First-principles data

We ran transition-state theory on r²SCAN+rVV10 on the reaction CH3(g) + H* → CH4(g) (abstraction by a radical) at a surface Si atom on hydrogen-terminated 4H-SiC(11-20) surface (1.07 nm² supercell) (remark: this method missed its lab check on barriers) and found that its log10 r (r in s⁻¹ per free site), from the gas phase at 1 Torr and 1100 °C is 3.8, its log10 r (r in s⁻¹ per free site), from the gas phase at 1 Torr and 1350 °C is 3.9 and its log10 r (r in s⁻¹ per free site), from the gas phase at 1 Torr and 1600 °C is 4.1.